First-principles data

- interstitial O near the interface of amorphous Al2O3 on amorphous InGa3Zn2O8, 1.2 Å into the amorphous Al2O3 from interface 2, bonded to 1 Ga + 1 O + 1 Zn at charge +2, bonded to 2 Al + 1 Zn at charge -2, Fermi level at the VBM of amorphous InGa3Zn2O8, against O2 molecules: HISS (remark: one site in one model; its depth differs with its charge; not checked against measurements) formation energy, charge state +2 -1.33 eV, formation energy, charge state +1 -0.45 eV
- low-density amorphous InGaZnO4 (5.24 g/cm³), O atom (neighbours Zn at 1.97 Å (which has 4 O), In at 2.04 Å (5 O), In at 2.05 Å (3 O); 5.2 Å from the defect) at an O vacancy holding one H (charge 0; as H on metal; the missing O was bonded to 2 Ga and 2 Zn; nearest metals Ga at 1.7 Å, Zn at 2.5 Å, Ga at 2.9 Å, In at 3.3 Å and Zn at 3.5 Å): HSE06 on r²SCAN geometries (remark: a learned potential made the glass; this form is never the stable one in HSE06) s-like net spin within the atom's PAW radius 0.009 electrons, p contribution to the atom's net spin in its projector augmented-wave (PAW) sphere 0.069 electrons
- c-Si, substitutional Pd, charge -1, spin 1/2, about C1 symmetry, nucleus: Si with 3 Si at 2.34 to 2.38 Å and 1 Pd at 2.36 Å, 2.36 Å from the atom with the most spin: PBEsol on HSE06 geometries (remark: not the lowest state that a search found; the ground state is unsure; rough, as it's sensitive to the k-mesh; the isotropic part lacks core polarization) ²⁹Si Fermi contact term -59.5 MHz, anisotropic part b of the silicon-29 hyperfine interaction (where A∥ = a + 2b) -11.8 MHz
- fcc Cu(111) / one sheet of h-BN / fcc Cu(111) junction, listed from the bottom up, strained by up to 0.3%, close-packed rows parallel, the two leads twinned, taking the sheet's zigzag rows: vdW-DF-cx (remark: the same calculation in r2SCAN missed its lab check; an idealized interface) work of adhesion (between the h-BN and the upper Cu) 0.57 J/m²
- bare Ru(0001) surface, bis(ethylcyclopentadienyl)ruthenium adsorbed on a full inhibitor layer of benzenethiol (bound by PhSH → C6H5* + S* + ½ H2; 1.9 per nm²), less one molecule per cell,, cell footprint 1.57 nm²: r²SCAN+rVV10 (remark: not checked against measurements; the inhibitors move aside, over an unknown barrier) molecular E_ads, negative for exothermic adsorption -1.64 eV
- porous organosilicate glass (SiCOH) with two methyl groups to three Si (modelled as Si27C18O45H54), one Xe atom, at one cell's bottleneck, centred 2.45 Å from the nearest atom of the undisturbed glass, closest contact Xe to H 2.88 Å: r²SCAN on r²SCAN+rVV10 geometries (remark: not checked against measurements; the glass is a bond-switching model; the top is approximate, as no saddle converged) permeation barrier (highest point on the lowest-barrier path through the glass, relative to the free gas) 0.10 eV, percolation barrier for diffusion through the glass, measured from the deepest site 0.20 eV
- iodine adatom on a free-standing trigonal-prismatic (2H) WS2 monolayer: rev-vdW-DF2 (remark: not checked against measurements) binding energy of the free neutral atom to the sheet (positive if bound) 0.62 eV
- vapor-phase elimination of atomic F from MoF3 to give MoF2: CCSD(T)//ωB97X-D3(BJ) (remark: not checked against measurements) bond dissociation energy at 0 K 5.42 eV
- OH-terminated amorphous SiO2 (4.1 OH nm⁻²), reaction O-H* + Ru(dmbd)(CO)3 → O-Ru(CO)3(dmbd·H)* (Ru(dmbd)(CO)3 = tricarbonyl(2,3-dimethylbutadiene)ruthenium) at a full inhibitor layer of acetic acid (bound by AcOH + OH* → C2H3O2* + H2O; 3.4 per nm²), 10 Pa gas pressure, 1.45 nm² cell: transition-state theory on rev-vdW-DF2//r²SCAN+rVV10 (remark: not checked against measurements; one patch of a glass that a learned potential made; the slab has a lower form; with estimated vibrations) log10(k/s⁻¹) from the adsorbed state at 250 °C -12.3
- zinc blende Si0.5Ge0.5 [F-43m, cubic], complex formed by substitutional P on the Ge site and a Si monovacancy, chemically ordered alloy, defect charge 0, total spin 1/2, approximate point group Cs: PBEsol on HSE06 geometries total net spin on germanium atoms 0.62 electrons, total net spin on phosphorus atoms 0.01 electrons, total net spin on silicon atoms 0.37 electrons
- HNMe2 adsorbed on amorphous Al2O3 with 7.2 OH per nm², intact molecule, surface coverage 0.90 nm^-2: ωB97M-V//r²SCAN+rVV10 (remark: not checked against measurements; one small patch, and a learned potential made the glass; the surface is metastable, as it has a lower form) adsorbate binding energy Eb (more negative = stronger binding) -1.55 eV
- monoclinic ZrO2, substitutional Al on the Zr site, N↑ − N↓ equivalent to 1 μB at q = 0 and 0 μB at q = -1: HISS (remark: the same atoms are lower as another defect) total mass-weighted distortion ΔQ (0/-1) 2.95 amu^½ Å, largest single-atom relaxation between charge states 0 and -1 0.29 Å
- perovskite-type BaSnO3, film orientation: (001), biaxial strain: +2%, SG: P4/mmm: r²SCAN+rVV10 (remark: not checked against measurements) average Ba bond length 2.941 Å, smallest nearest-neighbor distance around Ba 2.927 Å, Ba-site ECoN 12.0, maximum barium offset with respect to its site in the ideal structure 0.00 Å, average Sn bond length 2.077 Å, smallest nearest-neighbor distance around Sn 2.037 Å
- CH3CH2OH + F → CH3CH2O + HF reaction with all species adsorbed on W(110): harmonic transition-state theory on RPBE//rev-vdW-DF2 log10 of the reverse reaction rate per site in s⁻¹ at unit coverages and 300 °C 10.3
- L12 LaPb3: r2SCAN cell length a 4.949 Å [experiment: a = 4.903 Å (ordered Cu3Au type)]
- an isolated pair of neutral C and Nb atoms, lowest electronic state found, spin-unrestricted: scalar-relativistic r²SCAN ⟨S²⟩ at 0.4 Å 3.76, ⟨S²⟩ at 0.45 Å 3.76, ⟨S²⟩ at 0.5 Å 3.75, ⟨S²⟩ at 0.6 Å 3.75, ⟨S²⟩ at 0.7 Å 3.75, ⟨S²⟩ at 0.8 Å 3.76
- the reaction PH3* → PH2* + H* on Si-terminated tetragonal MoSi2(112): RPBE//rev-vdW-DF2 (remark: not checked against measurements) reaction energy with each species adsorbed separately -0.85 eV
- beta-Si3N4, substitutional Mn on the Si site, charge -1, spin 2, about Cs symmetry, nucleus: N with 2 Si at 1.69 Å and 1 Mn at 1.89 Å, 1.89 Å from the atom with the most spin: HSE06 isotropic ¹⁴N hfcc -0.73 MHz, nitrogen-14 anisotropic hyperfine parameter (A∥ − a)/2 0.97 MHz, e²Qq/h (¹⁴N) -1.80 MHz, quadrupole asymmetry parameter 0.26, spin density integrated over the atom's Voronoi cell 0.050 electrons, spin-up minus spin-down s occupation in the atom's PAW sphere -0.001 electrons
- two-atom system of uncharged Ir and Hg in free space, spin-polarized (unrestricted), lowest state found: scalar-relativistic r²SCAN (remark: spin-contaminated, so the true ground state's may differ) 2M_S at R = 0.45 Å 1, 2M_S at R = 1.2 Å 1
- the aqueous oxidation of the Ge-H bond of Ge(SiH3)(OH)2-H (a cluster model of SiGe) by HO2⁻, 3 further explicit waters, etchant at 1 mol/L, an alternative to the lowest path found, multistep oxidation: r²SCAN-D4/SMD//B3LYP-D4 (remark: this method missed its lab check; ωB97M-V's barriers for Ge and SiGe are far above those from measured etch rates) ΔG‡(25 °C, largest rise from reactants or any earlier minimum) 56.1 kJ/mol
- amorphous AlOF, reaction AlI* + F* + SiI4(g) → AlI2* + SiFI3(g) at a top Al atom (originally bonded to 4 F and 2 O), in a rebuilt form of the surface, 1.39 nm² cell: HSE06-D3(BJ)//r²SCAN+rVV10 (remark: not checked against measurements; a state may be metastable; one site of one small amorphous model) ΔE of ligand uptake 0.08 eV
- a-In-Zn-O (cation ratio In:Zn = 1:1), In atom (bonded to 6 O at 2.11 to 2.34 Å), pristine, quenched model 4: r2SCAN (remark: such values missed their lab check, which had only other elements; a learned potential made the glass) QCC C_Q for In-115 -112 MHz, η (EFG) 0.65
- reaction of adsorbed MoH with adsorbed H to give adsorbed Mo and adsorbed H2 on the (321) surface of molybdenum: harmonic transition-state theory on optB88-vdW//rev-vdW-DF2 (remark: the same calculation in rev-vdW-DF2 missed its lab check on barriers; probably too high; no saddle, and the path may rise further) log10 k_fwd (s⁻¹ per site, unit coverages) at 200 °C 2.4, log10 k_fwd (s⁻¹ per site, unit coverages) at 300 °C 4.5, log10 k_fwd (s⁻¹ per site, unit coverages) at 400 °C 6.0, log10 of the reverse reaction rate per site in s⁻¹ at unit coverages and 300 °C 13.1
- wurtzite CdS, substitutional Fe on the Cd site: DD-RSH-CAM (remark: this method missed its lab check on levels) zero-phonon line energy E_ZPL for capture of an electron by the defect with charge +1 1.66 eV, relaxation energy for electron capture in charge state +1 0.41 eV, mean energy of the phonons coupled to electron capture by a center of charge +1 36 meV, lower bound on the Huang–Rhys factor S for electron capture in charge state +1 11.4, classical barrier for nonradiative electron capture in the +1 charge state 0.95 eV, emission peak energy for radiative electron capture in charge state +1 1.25 eV